Computed values

* Al1 B1 Ga3 P5 in Imm2: r2SCAN (remark: without LO-TO splitting) highest Γ-point phonon frequency 635 cm⁻¹
* FeSi-type RuSi, -1.5% uniaxial strain along [001]: PBEsol volume 12.8 Å3/atom
* SrCuInSe3 (strontium copper indium selenide) in P21/m: WC (remark: doubtful: it includes the strain energy of another functional's geometry) heat of formation -0.97 eV per atom
* Cd3 Hg1 S3 Se1 in R3m: B3LYP single-crystal elastic constant C33 86.40 GPa, single-crystal elastic constant C44 15.88 GPa, isotropic Poisson ratio (VRH) 0.338, longitudinal wave speed cL in a polycrystal 3.747 km s⁻¹, transverse wave speed cT in a polycrystalline solid 1.855 km s⁻¹, Debye temperature from elastic wave velocities 204.8 K
* Mo1 Se3 Te1 Zr1 in P3m1, +1% biaxial strain in the (0001) plane: HSE06 density of states within about 0.2 eV of the Fermi energy 0.179 states/eV per atom
* intermetallic Ti3Ir2Ga3 in P-62m: PET-OMAD-S (machine-learned potential) single-crystal elastic constant C44 89.94 GPa, isotropic Poisson ratio (VRH) 0.311, longitudinal wave speed cL in a polycrystal 4.985 km s⁻¹, transverse wave speed cT in a polycrystalline solid 2.609 km s⁻¹, Debye temperature from elastic wave velocities 349.1 K
* Ba2 H2 Se1 in I4/mmm, +0.5% biaxial strain in the (100) plane: HSE06 (remark: without LO-TO splitting) highest Γ-point phonon frequency 849 cm⁻¹
* Cs1 Cu1 K4 O2 S1 in P4/mmm: r2SCAN (remark: doubtful) effective mass of electrons 0.82 m₀
* Ag3 Au1 Cs1 Rb1 Sb2 in Cm: r2SCAN volume 37.8 Å3/atom
* MgZrF6 in Fm-3m: HSE06 theoretical minimum vertical band gap 9.167 eV
* AuCuIn2Te4 in I-42m: rev-vdW-DF2 (remark: without LO-TO splitting) highest Γ-point phonon frequency 167 cm⁻¹
* CsLiZnS2 in I-4m2: rSCAN heat of formation -1.33 eV per atom
* Al2 As3 Ga2 Sb1 in C2, -2% biaxial strain in the (001) plane: r2SCAN (remark: without LO-TO splitting) highest Γ-point phonon frequency 367 cm⁻¹
* As1 In6 N2 P3 in P3m1: HSE06 bulk modulus B0 78 GPa
* Be3 Hg1 S3 Se1 in R3m, +1% uniaxial strain along [11-20]: r2SCAN (remark: without LO-TO splitting) highest Γ-point phonon frequency 645 cm⁻¹
* K2 S2 Te1 in Cmc21, on the lattice of Rb2TeS2: HSE06 mean distance to the closest neighbouring atom 2.807 Å, mean distance d_avg of the 9 nearest atoms from the K site 3.608 Å
* Mg2Zn4Se5Te in P3m1: PET-OMat-S (machine-learned potential) wavenumber of the lowest-lying optical phonon at the Brillouin zone centre (negative if imaginary) 23.38 cm⁻¹
* WRu2Ge in P4/mmm: r2SCAN+D3(BJ)-ATM+SOC density of states within about 0.2 eV of the Fermi energy 0.596 states/eV per atom, average band velocity magnitude at EF 5.056 10⁵ m/s
* intermetallic MgYCo4 in F-43m: BEEF-vdW wavenumber of the lowest-lying optical phonon at the Brillouin zone centre (negative if imaginary) 137.6 cm⁻¹
* intermetallic Ag4Zn2Al in Cmmm: PBEsol heat of formation -0.01 eV per atom
* intermetallic LuNi4Ga in F-43m: r2SCAN+rVV10 volume 12.9 Å3/atom
* As1 O6 Pb1 V1 in P312: TASK theoretical Eg 0.91 eV
* Hf2V3Co in R-3m, +2% uniaxial strain along [11-20], other dimensions held: HSEsol density of states within about 0.2 eV of the Fermi energy 0.304 states/eV per atom, ΔE vs. the undeformed cell 4.948 meV per atom, uniaxial stress (tension positive) 5.307 GPa
* C1 V2 in P-3m1: MS0 (remark: doubtful) average band velocity magnitude at EF 2.322 10⁵ m/s
* Cd2 P1 Sb3 Si2 in C2: r2SCAN volume 27.8 Å3/atom
* As3 Cd2 P1 Pb1 Sn1 in P1: LDA bulk modulus B0 59 GPa
* Y2HfN3 in P-3m1: PET-OMat-S (machine-learned potential) (remark: without LO-TO splitting) highest Γ-point phonon frequency 513 cm⁻¹
* NaHgInBr6 (sodium mercury indium bromide) in P312: PBEsol (remark: doubtful) orientationally averaged effective hole mass (harmonic average) 1.319 m₀
* intermetallic VTa3 in P4/mmm, on the lattice of VW3: r2SCAN in-plane ρ0 × λ (⊥ c) 3.904 10⁻¹⁶ Ω m², product of resistivity and electron mean free path along the c direction 3.740 10⁻¹⁶ Ω m²
* As1 Cd1 Na1 O4 in I-4: PBEsol ε(0) 6.1
* MgZnO2 in P-6m2, +1% biaxial strain in the (10-10) plane: LDA ΔE vs. the undeformed cell 1.119 meV per atom, mean in-plane normal stress in the tension-positive convention 1.777 GPa
* RbScO2 (rubidium scandium oxide) in P63/mmc: HSE06+BSE binding energy of the first direct exciton 0.611 eV, index of refraction n at a wavelength of 589 nm accounting for electron-hole attraction 2.081